Y$_{6}$SnSb$_{2}$Te$_{3}$ (C2/m) was studied in r²SCAN+rVV10, where its unscreened Drude ħω_p equals 3.87 eV, its smallest principal Drude plasma energy ħω_p equals 3.75 eV, its lowest-energy plasmon equals 15.38 eV, its solar-weighted absorptance of an optically thick sample equals 62 %, its T$_{vis}$ of a 10 nm film equals 43 % and its hyperbolic bandwidth equals 0.00 eV.
Sc$_{2}$SnSe (Pmmn) was studied in r2SCAN meta-GGA, where its unscreened Drude ħω_p equals 2.63 eV, its smallest principal Drude plasma energy ħω_p equals 1.86 eV, its lowest-energy plasmon equals 15.97 eV, its solar-weighted absorptance of an optically thick sample equals 51 %, its T$_{vis}$ of a 10 nm film equals 31 % and its hyperbolic bandwidth equals 0.00 eV.
La$_{4}$PtAg$_{2}$In (R$\bar{3}$m) was studied in r2SCAN meta-GGA, where its unscreened Drude ħω_p equals 3.45 eV, its smallest principal Drude plasma energy ħω_p equals 3.13 eV, its lowest-energy plasmon equals 11.21 eV, its LSPR quality factor −ε′/ε″ (λ = 633 nm) equals 0.07, its solar-weighted absorptance of an optically thick sample equals 42 % and its T$_{vis}$ of a 10 nm film equals 27 %.
Within r2SCAN meta-GGA, Ta$_{5}$W$_{4}$Au (P4/mmm) is found to have an unscreened Drude ħω_p of 4.43 eV, a smallest principal Drude plasma energy ħω_p of 3.51 eV, a lowest-energy plasmon of 23.31 eV, a LSPR quality factor −ε′/ε″ (λ = 633 nm) of 0.13, a solar-weighted absorptance of an optically thick sample of 38 % and a T$_{vis}$ of a 10 nm film of 23 %.
MgPdSi$_{2}$ (P2$_{1}$/m) was studied in r2SCAN meta-GGA, where its unscreened Drude ħω_p equals 5.45 eV, its smallest principal Drude plasma energy ħω_p equals 2.66 eV, its lowest-energy plasmon equals 17.15 eV, its solar-weighted absorptance of an optically thick sample equals 44 %, its T$_{vis}$ of a 10 nm film equals 26 % and its hyperbolic bandwidth equals 0.57 eV.
Within r2SCAN meta-GGA, Zr$_{5}$GaBi$_{3}$ (P6$_{3}$/mcm) is found to have an unscreened Drude ħω_p of 2.22 eV, a smallest principal Drude plasma energy ħω_p of 2.07 eV, a lowest-energy plasmon of 16.82 eV, a solar-weighted absorptance of an optically thick sample of 44 %, a T$_{vis}$ of a 10 nm film of 26 % and a hyperbolic bandwidth of 0.00 eV.
Within r2SCAN meta-GGA, Ca$_{2}$Pd$_{6}$As$_{2}$P$_{3}$ (I4/mmm) is found to have an unscreened Drude ħω_p of 4.43 eV, a smallest principal Drude plasma energy ħω_p of 3.95 eV, a lowest-energy plasmon of 17.05 eV, a solar-weighted absorptance of an optically thick sample of 47 %, a T$_{vis}$ of a 10 nm film of 36 % and a hyperbolic bandwidth of 0.00 eV.
Within r2SCAN meta-GGA, Y$_{2}$MgHf (P4/mmm) is found to have an unscreened Drude ħω_p of 2.16 eV, a smallest principal Drude plasma energy ħω_p of 1.69 eV, a lowest-energy plasmon of 12.60 eV, a LSPR quality factor −ε′/ε″ (λ = 633 nm) of 0.13, a solar-weighted absorptance of an optically thick sample of 40 % and a T$_{vis}$ of a 10 nm film of 26 %.
BaRuGe (P4/nmm) was studied in r²SCAN+rVV10, where its unscreened Drude ħω_p equals 1.34 eV, its smallest principal Drude plasma energy ħω_p equals 1.10 eV, its lowest-energy plasmon equals 11.41 eV, its solar-weighted absorptance of an optically thick sample equals 53 %, its T$_{vis}$ of a 10 nm film equals 34 % and its hyperbolic bandwidth equals 0.00 eV.
Zr$_{3}$Ni$_{2}$CuAl$_{3}$ (P$\bar{6}$2m) was studied in r2SCAN meta-GGA, where its unscreened Drude ħω_p equals 2.74 eV, its smallest principal Drude plasma energy ħω_p equals 1.45 eV, its lowest-energy plasmon equals 16.07 eV, its solar-weighted absorptance of an optically thick sample equals 41 %, its T$_{vis}$ of a 10 nm film equals 16 % and its hyperbolic bandwidth equals 0.16 eV.
Within r2SCAN meta-GGA, Ti$_{8}$CN$_{4}$ (P$\bar{4}$m2) is found to have an unscreened Drude ħω_p of 2.80 eV, a smallest principal Drude plasma energy ħω_p of 2.67 eV, a lowest-energy plasmon of 15.29 eV, a LSPR quality factor −ε′/ε″ (λ = 633 nm) of 0.12, a solar-weighted absorptance of an optically thick sample of 43 % and a T$_{vis}$ of a 10 nm film of 27 %.
CuAg$_{5}$ (P4/mmm) was studied in r2SCAN meta-GGA, where its unscreened Drude ħω_p equals 8.90 eV, its smallest principal Drude plasma energy ħω_p equals 8.79 eV, its LSPR quality factor −ε′/ε″ (λ = 633 nm) equals 11, its solar-weighted absorptance of an optically thick sample equals 11 %, its T$_{vis}$ of a 10 nm film equals 59 % and its hyperbolic bandwidth equals 0.00 eV.